Relaxed structures from a DFT study of As on Ga's site near the interface of HfO2 on GaAs(110)

They can include metastable forms and reference structures, such as a clean host or a free molecule. Learned potentials proposed many of the starting structures, and made any amorphous part.

A periodic cell (As49Ga47H4Hf39O78), relaxed in r2SCAN:
217
Lattice="11.3358 0 0 0 12.0234 0 -0.0142 0.5917 27.5038" pbc="T T T"
Ga 8.192 2.275 0.1
As 1.238 0.106 0.297
As 6.874 4.374 0.282
Ga 2.806 2.052 0.424
As 1.305 4.047 0.425
Ga 8.681 10.381 0.47
Ga 8.485 6.16 0.62
Ga 2.65 10.154 0.568
As 1.288 8.082 0.682
As 7.325 8.321 0.656
Ga 2.613 6.031 0.794
Ga 5.815 0.2 2.179
As 9.803 2.178 2.196
Ga 0.002 0.231 2.392
As 4.263 2.12 2.402
Ga 5.626 4.168 2.4
As 4.294 10.24 2.381
Ga 11.295 4.087 2.45
As 4.297 6.214 2.514
Ga 5.692 8.241 2.515
As 9.93 6.129 2.556
Ga 11.233 8.202 2.649
As 9.937 10.265 2.551
As 7.022 0.215 4.338
Ga 8.507 2.163 4.305
As 1.425 0.223 4.422
As 1.462 4.144 4.404
As 7.025 4.116 4.414
Ga 2.927 2.159 4.457
Ga 2.887 6.141 4.543
Ga 8.414 6.102 4.49
As 1.526 8.208 4.494
As 7.099 8.199 4.505
Ga 2.902 10.291 4.451
Ga 8.431 10.284 4.488
As 10.596 8.201 5.45
As 9.926 2.183 6.349
Ga 5.68 0.173 6.399
Ga 0.094 4.143 6.428
Ga 0.08 0.217 6.482
As 4.268 2.168 6.498
Ga 5.671 4.173 6.471
As 9.875 6.09 6.489
As 4.272 6.183 6.549
Ga 5.659 8.206 6.476
As 4.248 10.213 6.487
As 9.872 10.292 6.512
As 1.302 8.18 8.328
Ga 8.528 2.188 8.381
As 1.494 4.214 8.418
As 7.137 12.183 8.374
Ga 2.844 2.167 8.501
As 7.104 4.187 8.459
Ga 8.5 6.217 8.548
As 7.071 8.207 8.493
Ga 2.778 10.097 8.498
As 1.442 12.182 8.518
Ga 2.811 6.31 8.557
Ga 8.538 10.163 8.594
As 9.985 2.208 10.353
Ga 0.064 4.208 10.377
Ga 5.684 12.182 10.355
As 4.258 2.157 10.495
Ga 5.635 4.187 10.457
As 4.266 6.208 10.545
As 9.968 6.205 10.488
Ga 0.17 8.147 10.467
Ga 5.641 8.237 10.497
As 10.035 10.137 10.547
As 4.205 10.22 10.482
Ga 0.022 12.208 10.548
As 7.29 12.182 12.218
Ga 8.5 2.278 12.267
As 1.532 4.177 12.341
As 7.042 4.199 12.447
Ga 8.402 6.219 12.376
As 7.039 8.233 12.482
Ga 8.587 10.121 12.517
Ga 2.752 10.207 12.509
Ga 2.915 2.135 12.592
As 1.472 8.114 12.58
As 1.377 12.231 12.643
Ga 2.985 6.151 12.676
Ga 5.68 12.106 13.939
As 10.025 2.336 14.214
Ga -0.002 4.495 14.159
As 9.684 6.243 14.425
Ga 11.195 8.198 14.42
As 4.165 10.235 14.427
Ga 5.703 4.166 14.53
Ga 5.66 8.253 14.534
As 4.351 2.069 14.574
Ga 11.138 12.228 14.628
As 9.809 10.194 14.693
As 4.315 6.185 14.779
H 8.974 2.389 15.304
O 1.174 5.05 15.436
O 6.506 11.694 15.595
H 6.603 8.491 15.755
O 7.034 4.132 15.958
O 0.414 8.021 16.324
O 0.089 0.729 16.517
Hf 4.376 11.944 16.62
Hf 8.337 5.623 16.738
Hf 1.566 6.261 16.83
O 8.669 7.907 17.217
O 9.073 3.83 17.314
Hf 10.249 9.077 17.328
O 6.538 6.311 17.433
Hf 7.241 11.623 17.384
O 3.087 1.204 17.474
O 5.863 1.207 17.47
O 2.74 10.765 17.48
Hf 10.397 2.342 17.643
Hf 6.931 2.878 17.62
O 3.239 7.504 17.631
O 8.539 1.322 17.696
O 2.891 4.932 17.723
O 5.098 3.794 17.849
O 5.383 10.525 17.779
O 8.985 10.668 17.821
O 0.232 5.537 18.047
Hf 4.641 5.958 18.002
Hf 1.302 12.202 18.061
O 1.087 2.48 18.206
Hf 3.216 3.034 18.385
Hf 3.71 9.309 18.475
O 8.721 5.965 18.748
O 0.079 10.432 18.672
Hf 7.428 7.586 18.927
O 10.817 0.949 19.136
O 10.64 7.949 19.053
O 5.283 7.775 19.23
O 7.253 11.81 19.494
Hf 10.551 5.943 19.643
Hf 9.327 11.712 19.602
O 7.163 3.236 19.658
O 10.425 3.476 19.68
O 2.159 9.078 19.862
O 7.699 9.29 19.89
O 1.934 0.681 19.99
O 4.35 2.149 20.042
O 4.919 5.24 19.98
O 2.26 3.754 20.057
O 4.203 10.384 20.218
Hf 0.724 2.419 20.438
Hf 0.169 9.168 20.368
Hf 6.28 10.494 20.644
O 7.254 6.831 20.826
Hf 8.783 3.405 20.931
O 8.931 1.265 20.977
Hf 5.533 3.463 20.965
O 0.675 6.393 21.042
O 10.135 10.614 21.084
Hf 3.495 0.594 21.241
O 9.413 5.295 21.233
Hf 5.263 6.808 21.256
O 3.291 7.074 21.45
Hf 2.271 5.171 21.556
O 5.427 12.113 21.62
O 10.046 8.044 21.678
Hf 3.127 9.172 21.74
O 5.294 8.837 21.875
O 0.162 1.287 22.089
O 0.892 3.705 22.115
O 7.22 4.345 22.119
O 4.109 4.283 22.244
O 1.142 8.926 22.233
O 7.536 10.863 22.342
O 2.893 1.872 22.585
Hf 8.18 6.269 22.578
O 3.056 11.066 22.573
O 5.935 2.322 22.71
Hf 9.195 9.582 22.732
Hf 9.664 0.901 22.866
O 9.323 2.999 22.86
Hf 0.202 7.252 23.056
O 5.87 6.51 23.179
O 7.743 8.273 23.336
O 1.781 5.895 23.379
Hf 6.26 12.276 23.411
O 9.993 6.059 23.62
Hf 0.94 2.424 23.747
O 10.03 11.146 23.798
Hf 5.803 8.656 23.912
O 3.537 8.818 23.935
Hf 4.222 3.046 23.959
Hf 7.593 3.189 24.005
O 7.911 1.144 24.055
O 10.255 8.605 24.175
O 5.537 10.607 24.308
O 4.589 0.963 24.494
O 7.811 5.33 24.483
O 10.708 1.454 24.617
Hf 3.409 11.395 24.56
O 1.716 12.454 24.671
O 2.424 3.22 24.837
O 4.004 5.05 24.782
O 0.18 4.225 24.892
O 5.917 3.537 25.017
Hf 5.815 5.69 25.191
O 0.881 7.279 25.162
Hf 2.03 5.257 25.284
O 0.959 9.882 25.315
Hf 9.814 5.092 25.378
Hf 11.299 11.674 25.394
O 5.688 7.628 25.564
Hf 2.549 8.54 25.657
O 8.81 3.379 25.791
Hf 10.728 8.578 26.077
O 3.416 10.318 26.311
O 3.111 6.772 26.423
O 9.728 6.792 26.565
O 10.002 10.432 26.598
H 3.865 2.627 26.791
H 6.402 8.881 26.97
As 7.017 0.709 27.488

A periodic cell (As49Ga47H4Hf39O78, charge +2), relaxed in r2SCAN:
217
Lattice="11.3358 0 0 0 12.0234 0 -0.0142 0.5917 27.5038" pbc="T T T"
Ga 8.183 2.271 0.071
As 1.266 0.112 0.299
As 6.881 4.372 0.282
Ga 2.855 2.042 0.435
As 1.35 4.025 0.443
Ga 8.68 10.369 0.445
Ga 8.492 6.153 0.603
As 7.332 8.31 0.642
Ga 2.655 10.152 0.566
Ga 2.629 6.022 0.798
As 1.301 8.078 0.754
Ga 5.867 0.18 2.199
As 9.811 2.172 2.176
Ga 0.025 0.244 2.376
As 4.331 2.117 2.422
Ga 11.319 4.064 2.434
Ga 5.679 4.182 2.414
As 4.313 10.237 2.369
As 9.951 6.116 2.54
As 4.322 6.213 2.507
Ga 5.703 8.239 2.487
As 9.957 10.268 2.529
Ga 11.188 8.198 2.652
Ga 8.542 2.156 4.284
As 1.444 0.228 4.407
As 7.107 0.168 4.363
Ga 2.961 2.157 4.439
As 1.479 4.133 4.389
As 7.104 4.143 4.434
Ga 8.495 10.199 4.449
Ga 2.905 10.295 4.409
Ga 2.886 6.134 4.499
Ga 8.469 6.169 4.452
As 1.47 8.205 4.508
As 7.101 8.194 4.492
As 9.929 2.18 6.338
Ga 5.72 0.181 6.375
Ga 0.108 4.13 6.397
Ga 5.709 4.16 6.446
As 4.282 10.213 6.424
Ga 0.103 0.23 6.454
As 4.296 2.165 6.479
As 9.933 6.144 6.473
As 4.304 6.179 6.483
As 0.038 8.192 6.522
Ga 5.688 8.204 6.478
As 9.948 10.225 6.496
Ga 8.541 2.183 8.373
As 1.472 4.173 8.404
As 7.114 4.181 8.442
Ga 2.873 10.276 8.425
As 7.148 12.179 8.359
As 1.421 0.203 8.511
Ga 2.886 2.167 8.484
Ga 2.901 6.143 8.482
Ga 8.503 6.209 8.523
As 1.481 8.194 8.534
As 7.088 8.205 8.482
Ga 8.544 10.164 8.569
As 9.98 2.207 10.347
Ga 5.692 12.185 10.346
Ga 0.076 4.19 10.394
Ga 5.64 4.19 10.445
As 4.266 2.155 10.487
As 4.255 6.222 10.524
As 9.937 6.161 10.478
Ga 5.646 8.24 10.477
As 4.192 10.212 10.472
As 10.002 10.178 10.539
Ga 0.008 8.146 10.575
Ga 0.033 12.224 10.576
As 7.273 12.192 12.217
Ga 8.488 2.288 12.262
As 1.532 4.172 12.342
As 7.022 4.205 12.442
Ga 8.375 6.221 12.387
As 7.024 8.24 12.465
Ga 8.56 10.135 12.532
Ga 2.73 10.222 12.514
Ga 2.921 2.136 12.598
As 1.461 8.121 12.563
Ga 2.969 6.145 12.669
As 1.368 12.245 12.656
Ga 5.663 12.116 13.946
As 10.009 2.35 14.201
Ga 11.323 4.503 14.158
As 9.672 6.245 14.413
Ga 11.167 8.203 14.424
As 4.157 10.234 14.412
Ga 5.686 4.175 14.54
Ga 5.643 8.255 14.521
As 4.339 2.079 14.575
Ga 11.107 12.243 14.649
As 4.295 6.198 14.748
As 9.789 10.201 14.681
H 8.959 2.422 15.288
O 1.175 5.085 15.405
O 6.481 11.688 15.594
H 6.61 8.483 15.722
O 7.016 4.142 15.95
O 0.397 8.035 16.305
O 0.072 0.736 16.513
Hf 4.364 11.939 16.634
Hf 8.32 5.638 16.746
Hf 1.556 6.267 16.832
O 8.657 7.901 17.211
O 9.052 3.838 17.311
Hf 10.237 9.073 17.344
O 6.518 6.317 17.432
Hf 7.236 11.634 17.383
O 3.075 1.205 17.471
O 5.846 1.211 17.466
O 2.727 10.765 17.482
Hf 6.918 2.884 17.62
O 3.228 7.502 17.629
O 8.523 1.33 17.679
Hf 10.381 2.354 17.659
O 2.879 4.932 17.708
O 5.37 10.525 17.781
O 8.977 10.67 17.808
O 5.085 3.8 17.852
O 0.207 5.538 18.026
Hf 4.629 5.955 18.023
Hf 1.288 12.206 18.064
O 1.075 2.478 18.206
Hf 3.201 3.035 18.385
Hf 3.696 9.308 18.481
O 0.059 10.434 18.682
O 8.706 5.969 18.752
Hf 7.414 7.591 18.935
O 10.802 0.949 19.136
O 10.631 7.947 19.054
O 5.271 7.778 19.239
O 7.249 11.81 19.487
Hf 10.541 5.936 19.64
Hf 9.323 11.701 19.606
O 7.151 3.233 19.657
O 10.414 3.476 19.675
O 2.148 9.077 19.866
O 7.698 9.296 19.887
O 1.924 0.684 19.99
O 4.333 2.152 20.043
O 4.903 5.243 19.986
O 2.244 3.762 20.054
O 4.192 10.386 20.222
Hf 0.715 2.419 20.444
Hf 0.16 9.164 20.377
Hf 6.271 10.496 20.641
O 7.243 6.836 20.83
Hf 8.771 3.401 20.931
O 8.928 1.261 20.979
Hf 5.521 3.462 20.964
O 0.664 6.394 21.041
O 10.129 10.611 21.094
Hf 3.487 0.593 21.242
O 9.405 5.291 21.23
Hf 5.252 6.811 21.263
O 3.281 7.077 21.458
Hf 2.262 5.172 21.558
O 5.424 12.118 21.613
O 10.039 8.044 21.687
Hf 3.118 9.174 21.742
O 5.286 8.84 21.881
O 0.159 1.286 22.095
O 0.888 3.703 22.123
O 7.21 4.345 22.116
O 4.1 4.282 22.247
O 1.134 8.93 22.242
O 7.528 10.857 22.343
O 2.887 1.869 22.594
Hf 8.177 6.268 22.575
O 3.059 11.066 22.582
O 5.929 2.323 22.714
Hf 9.189 9.583 22.738
Hf 9.66 0.903 22.868
O 9.315 2.999 22.861
Hf 0.197 7.252 23.058
O 5.864 6.513 23.185
O 7.742 8.269 23.343
O 1.771 5.897 23.384
Hf 6.257 12.275 23.406
O 9.991 6.057 23.617
Hf 0.943 2.42 23.75
O 10.032 11.145 23.804
Hf 5.809 8.661 23.911
O 3.531 8.819 23.941
Hf 4.215 3.046 23.961
Hf 7.576 3.187 23.993
O 7.905 1.143 24.058
O 10.246 8.602 24.189
O 5.534 10.609 24.315
O 4.59 0.964 24.499
O 7.805 5.326 24.479
O 10.709 1.453 24.625
Hf 3.419 11.393 24.564
O 1.714 12.437 24.68
O 3.993 5.055 24.781
O 2.421 3.214 24.854
O 0.178 4.227 24.908
O 5.909 3.543 25.022
Hf 5.806 5.695 25.177
O 0.882 7.278 25.182
Hf 2.024 5.255 25.283
Hf 9.804 5.087 25.367
O 0.958 9.867 25.36
Hf 11.295 11.673 25.389
O 5.677 7.633 25.567
Hf 2.562 8.537 25.653
O 8.801 3.372 25.791
Hf 10.734 8.572 26.078
O 3.415 10.308 26.325
O 3.108 6.775 26.44
O 9.736 6.775 26.574
O 10.002 10.43 26.608
H 3.911 2.615 26.804
H 6.404 8.846 26.96
As 7.019 0.698 27.493

A periodic cell (As49Ga47H4Hf39O78, charge +1, net moment 1 μB), relaxed in r2SCAN:
217
Lattice="11.3358 0 0 0 12.0234 0 -0.0142 0.5917 27.5038" pbc="T T T"
Ga 8.207 2.271 0.085
As 1.251 0.114 0.3
As 6.903 4.369 0.273
Ga 2.839 2.046 0.431
As 1.336 4.037 0.439
Ga 8.683 10.383 0.461
Ga 8.497 6.165 0.613
As 7.337 8.324 0.638
Ga 2.647 10.155 0.568
As 1.289 8.081 0.739
Ga 2.629 6.029 0.794
Ga 5.85 0.186 2.186
As 9.812 2.18 2.186
Ga 0.021 0.238 2.393
As 4.304 2.124 2.42
Ga 5.682 4.163 2.394
As 4.305 10.247 2.365
Ga 11.318 4.076 2.453
As 9.949 6.133 2.548
As 4.361 6.203 2.461
Ga 5.708 8.253 2.488
As 9.93 10.284 2.549
Ga 11.185 8.222 2.666
As 7.075 0.185 4.343
Ga 8.517 2.158 4.289
As 1.42 0.249 4.431
Ga 2.925 2.179 4.443
As 1.465 4.172 4.41
As 7.082 4.158 4.424
Ga 2.905 6.186 4.425
Ga 8.442 6.189 4.449
Ga 2.894 10.322 4.408
As 1.501 8.246 4.459
As 7.1 8.233 4.487
Ga 8.522 10.242 4.538
As 9.905 2.134 6.333
Ga 5.703 0.192 6.369
Ga 0.017 4.103 6.4
Ga 5.686 4.182 6.445
As 4.276 10.222 6.422
Ga -0.001 12.155 6.448
As 4.276 2.185 6.476
As 9.857 6.108 6.47
As 4.269 6.199 6.485
As 0.77 7.134 6.523
Ga 5.684 8.2 6.475
As 9.988 10.134 6.476
Ga 8.521 2.177 8.359
As 1.465 4.205 8.39
As 7.097 4.187 8.448
Ga 2.86 10.289 8.422
As 7.125 12.186 8.356
As 1.397 0.213 8.48
Ga 2.856 2.177 8.477
Ga 8.482 6.218 8.518
As 7.089 8.233 8.481
Ga 8.585 10.183 8.469
Ga 2.936 6.177 8.571
As 1.511 8.216 8.597
As 9.977 2.205 10.337
Ga 5.687 12.179 10.344
Ga 0.077 4.189 10.377
As 4.252 2.153 10.483
Ga 5.661 4.158 10.464
As 9.933 6.163 10.472
Ga 5.661 8.246 10.475
As 4.191 10.214 10.467
As 9.98 10.182 10.512
As 4.315 6.198 10.577
Ga 0.003 8.154 10.57
Ga 0.032 12.212 10.551
As 7.274 12.193 12.216
Ga 8.509 2.276 12.264
As 1.532 4.173 12.337
Ga 8.384 6.22 12.38
As 7.046 4.189 12.456
As 7.033 8.243 12.471
Ga 8.57 10.136 12.518
Ga 2.735 10.216 12.504
Ga 2.918 2.132 12.593
As 1.46 8.117 12.567
As 1.368 12.239 12.645
Ga 2.978 6.141 12.679
Ga 5.667 12.11 13.943
As 10.026 2.341 14.208
Ga -0.005 4.5 14.156
As 9.677 6.242 14.416
Ga 11.178 8.198 14.424
As 4.157 10.232 14.412
Ga 5.695 4.166 14.537
Ga 5.651 8.254 14.524
As 4.34 2.075 14.574
Ga 11.126 12.232 14.642
As 9.798 10.197 14.68
As 4.308 6.191 14.767
H 8.971 2.407 15.292
O 1.176 5.077 15.415
O 6.488 11.688 15.594
H 6.603 8.488 15.737
O 7.024 4.135 15.954
O 0.403 8.031 16.314
O 0.081 0.728 16.516
Hf 4.367 11.939 16.627
Hf 8.328 5.63 16.744
Hf 1.559 6.265 16.834
O 8.662 7.9 17.213
O 9.061 3.833 17.312
Hf 10.24 9.074 17.338
O 6.526 6.312 17.431
Hf 7.236 11.628 17.383
O 3.08 1.202 17.473
O 5.852 1.208 17.466
O 2.731 10.763 17.48
Hf 6.922 2.88 17.62
O 3.23 7.502 17.631
O 8.528 1.325 17.684
Hf 10.388 2.347 17.653
O 2.882 4.931 17.716
O 5.088 3.796 17.848
O 5.373 10.524 17.778
O 8.98 10.668 17.81
O 0.213 5.536 18.033
Hf 4.633 5.955 18.013
Hf 1.294 12.202 18.064
O 1.08 2.478 18.205
Hf 3.207 3.034 18.386
Hf 3.702 9.307 18.48
O 0.064 10.432 18.681
O 8.711 5.965 18.751
Hf 7.418 7.587 18.932
O 10.808 0.948 19.136
O 10.634 7.947 19.054
O 5.275 7.775 19.233
O 7.251 11.807 19.488
Hf 10.545 5.938 19.642
Hf 9.325 11.703 19.604
O 7.154 3.233 19.657
O 10.418 3.475 19.676
O 2.151 9.078 19.865
O 7.699 9.292 19.885
O 1.929 0.683 19.99
O 4.34 2.151 20.042
O 4.912 5.241 19.981
O 2.25 3.758 20.056
O 4.199 10.382 20.22
Hf 0.719 2.419 20.442
Hf 0.162 9.164 20.376
Hf 6.276 10.493 20.644
O 7.247 6.834 20.828
Hf 8.775 3.401 20.93
O 8.93 1.26 20.975
Hf 5.527 3.462 20.967
O 0.668 6.395 21.041
O 10.13 10.612 21.091
Hf 3.49 0.595 21.243
O 9.408 5.292 21.23
Hf 5.255 6.806 21.263
O 3.284 7.075 21.453
Hf 2.264 5.172 21.559
O 5.425 12.115 21.615
O 10.042 8.045 21.685
Hf 3.122 9.172 21.742
O 5.289 8.836 21.879
O 0.162 1.286 22.091
O 0.888 3.705 22.12
O 7.215 4.344 22.116
O 4.105 4.286 22.246
O 1.137 8.928 22.239
O 7.531 10.858 22.342
O 2.89 1.873 22.589
Hf 8.179 6.268 22.577
O 3.057 11.066 22.577
O 5.93 2.322 22.711
Hf 9.192 9.582 22.74
Hf 9.664 0.9 22.865
O 9.32 2.996 22.856
Hf 0.199 7.254 23.063
O 5.868 6.51 23.183
O 7.742 8.27 23.341
O 1.776 5.898 23.383
Hf 6.258 12.275 23.408
O 9.993 6.056 23.617
Hf 0.942 2.423 23.75
O 10.031 11.146 23.803
Hf 5.805 8.657 23.913
O 3.532 8.818 23.939
Hf 4.22 3.047 23.962
Hf 7.589 3.187 24
O 7.909 1.141 24.052
O 10.248 8.603 24.187
O 5.535 10.608 24.31
O 4.59 0.964 24.496
O 7.81 5.328 24.48
O 10.708 1.454 24.619
Hf 3.414 11.395 24.563
O 1.716 12.447 24.675
O 2.423 3.218 24.846
O 4 5.051 24.787
O 0.18 4.228 24.902
O 5.916 3.539 25.018
Hf 5.814 5.691 25.187
O 0.879 7.281 25.174
Hf 2.028 5.258 25.287
O 0.957 9.876 25.342
Hf 9.81 5.091 25.373
Hf 11.297 11.677 25.396
O 5.681 7.628 25.566
Hf 2.554 8.543 25.657
O 8.814 3.37 25.781
Hf 10.731 8.579 26.084
O 3.413 10.315 26.318
O 3.107 6.778 26.428
O 9.738 6.785 26.57
O 10.006 10.438 26.606
H 3.895 2.617 26.797
H 6.413 8.872 26.954
As 7.023 0.711 27.485

A periodic cell (As49Ga47H4Hf39O78, charge +1, net moment 1 μB), relaxed in r2SCAN:
217
Lattice="11.3358 0 0 0 12.0234 0 -0.0142 0.5917 27.5038" pbc="T T T"
Ga 8.2 2.273 0.084
As 1.251 0.108 0.294
As 6.891 4.374 0.277
Ga 2.832 2.045 0.425
As 1.327 4.035 0.43
Ga 8.686 10.374 0.459
Ga 8.497 6.161 0.612
As 7.334 8.317 0.642
Ga 2.652 10.153 0.565
As 1.289 8.079 0.728
Ga 2.621 6.026 0.794
Ga 5.854 0.192 2.183
As 9.812 2.178 2.183
Ga 0.02 0.24 2.385
As 4.3 2.117 2.406
Ga 11.311 4.079 2.443
Ga 5.658 4.169 2.397
As 4.319 10.246 2.353
As 4.32 6.208 2.496
Ga 5.7 8.24 2.489
As 9.958 10.263 2.538
As 9.947 6.131 2.552
Ga 11.219 8.203 2.673
As 7.082 0.174 4.345
Ga 8.525 2.155 4.289
As 1.439 0.226 4.411
Ga 2.938 2.166 4.436
As 1.468 4.149 4.398
As 7.071 4.131 4.41
Ga 2.907 10.289 4.392
Ga 8.445 6.142 4.463
Ga 2.88 6.158 4.489
As 1.514 8.224 4.489
As 7.101 8.192 4.489
Ga 8.482 10.217 4.462
As 9.925 2.174 6.335
Ga 0.067 0.221 6.45
Ga 5.706 0.182 6.372
Ga 0.061 4.137 6.394
Ga 5.694 4.162 6.444
As 4.273 10.216 6.423
As 4.28 2.167 6.474
As 9.865 6.076 6.462
As 4.295 6.182 6.483
As 0.024 8.189 6.529
Ga 5.682 8.207 6.475
As 9.909 10.276 6.484
Ga 8.528 2.182 8.365
As 1.462 4.186 8.39
Ga 2.876 10.267 8.443
As 7.126 12.186 8.367
As 1.416 0.197 8.499
Ga 2.864 2.173 8.478
As 7.087 4.168 8.455
Ga 2.898 6.161 8.494
Ga 8.487 6.181 8.5
As 7.092 8.203 8.476
Ga 8.537 10.181 8.54
As 1.52 8.203 8.576
As 9.98 2.208 10.34
Ga 0.07 4.198 10.38
Ga 5.687 12.198 10.353
As 4.243 2.156 10.491
Ga 5.631 4.175 10.455
As 4.265 6.212 10.53
As 9.935 6.17 10.46
Ga 5.649 8.239 10.467
As 4.209 10.225 10.479
As 10.001 10.172 10.522
Ga 0.033 8.148 10.561
Ga 0.029 12.219 10.559
As 7.281 12.195 12.217
Ga 8.5 2.287 12.261
As 1.526 4.174 12.337
As 7.032 4.199 12.443
Ga 8.383 6.221 12.372
As 7.027 8.238 12.46
Ga 8.566 10.132 12.514
Ga 2.736 10.217 12.506
Ga 2.909 2.135 12.594
As 1.459 8.12 12.574
As 1.365 12.237 12.649
Ga 2.97 6.146 12.663
Ga 5.668 12.114 13.939
As 10.017 2.346 14.207
Ga 11.323 4.504 14.154
As 9.67 6.246 14.412
Ga 11.172 8.202 14.423
As 4.158 10.235 14.412
Ga 5.691 4.171 14.531
Ga 5.648 8.254 14.516
As 4.34 2.076 14.57
Ga 11.114 12.233 14.638
As 9.787 10.198 14.681
As 4.3 6.193 14.752
H 8.961 2.412 15.289
O 1.169 5.077 15.413
O 6.486 11.692 15.592
H 6.606 8.482 15.725
O 7.02 4.138 15.95
O 0.4 8.032 16.312
O 0.076 0.729 16.512
Hf 4.366 11.941 16.625
Hf 8.324 5.632 16.738
Hf 1.558 6.267 16.829
O 8.658 7.903 17.21
O 9.058 3.835 17.308
Hf 10.237 9.076 17.335
O 6.523 6.315 17.428
Hf 7.234 11.63 17.381
O 3.077 1.204 17.468
O 5.849 1.21 17.465
O 2.729 10.764 17.478
Hf 10.385 2.349 17.648
Hf 6.92 2.882 17.617
O 3.23 7.503 17.626
O 8.526 1.327 17.68
O 2.881 4.932 17.71
O 5.087 3.798 17.847
O 5.372 10.525 17.776
O 8.978 10.671 17.809
O 0.215 5.539 18.033
Hf 4.631 5.956 18.012
Hf 1.291 12.203 18.059
O 1.077 2.479 18.201
Hf 3.204 3.035 18.381
Hf 3.7 9.308 18.475
O 8.708 5.967 18.746
O 0.063 10.433 18.677
Hf 7.416 7.588 18.929
O 10.805 0.949 19.132
O 10.63 7.949 19.051
O 5.273 7.776 19.232
O 7.248 11.809 19.486
Hf 10.542 5.941 19.639
Hf 9.323 11.705 19.602
O 7.153 3.234 19.654
O 10.415 3.476 19.672
O 2.149 9.078 19.86
O 7.696 9.293 19.882
O 1.926 0.684 19.986
O 4.337 2.152 20.038
O 4.909 5.242 19.979
O 2.248 3.759 20.051
O 4.196 10.383 20.216
Hf 0.716 2.42 20.437
Hf 0.161 9.165 20.372
Hf 6.273 10.494 20.64
O 7.245 6.835 20.826
Hf 8.773 3.403 20.927
O 8.928 1.262 20.973
Hf 5.524 3.462 20.962
O 0.666 6.396 21.038
O 10.129 10.613 21.088
Hf 3.487 0.595 21.239
O 9.405 5.293 21.227
Hf 5.254 6.808 21.26
O 3.282 7.076 21.45
Hf 2.263 5.172 21.554
O 5.422 12.116 21.612
O 10.04 8.045 21.681
Hf 3.12 9.173 21.738
O 5.287 8.838 21.876
O 0.159 1.287 22.087
O 0.886 3.705 22.115
O 7.213 4.345 22.114
O 4.102 4.285 22.242
O 1.135 8.929 22.235
O 7.529 10.859 22.339
O 2.887 1.873 22.586
Hf 8.177 6.269 22.574
O 3.055 11.066 22.573
O 5.928 2.323 22.708
Hf 9.19 9.582 22.736
Hf 9.661 0.901 22.864
O 9.317 2.998 22.855
Hf 0.198 7.253 23.057
O 5.865 6.511 23.181
O 7.74 8.271 23.339
O 1.774 5.897 23.379
Hf 6.256 12.276 23.404
O 9.991 6.058 23.615
Hf 0.939 2.423 23.745
O 10.029 11.146 23.799
Hf 5.803 8.658 23.91
O 3.53 8.819 23.936
Hf 4.217 3.047 23.958
Hf 7.585 3.188 23.997
O 7.906 1.143 24.05
O 10.249 8.604 24.182
O 5.533 10.608 24.307
O 4.587 0.964 24.492
O 7.807 5.329 24.477
O 10.707 1.454 24.617
Hf 3.412 11.393 24.559
O 1.714 12.445 24.671
O 2.421 3.218 24.841
O 3.998 5.052 24.781
O 0.178 4.227 24.896
O 5.913 3.54 25.016
Hf 5.811 5.692 25.185
O 0.88 7.279 25.171
Hf 2.026 5.257 25.282
O 0.958 9.874 25.339
Hf 9.809 5.091 25.37
Hf 11.296 11.675 25.39
O 5.678 7.63 25.563
Hf 2.555 8.54 25.654
O 8.809 3.374 25.783
Hf 10.731 8.576 26.078
O 3.414 10.313 26.314
O 3.108 6.774 26.429
O 9.736 6.783 26.568
O 10.004 10.432 26.601
H 3.886 2.619 26.79
H 6.411 8.868 26.955
As 7.03 0.706 27.486
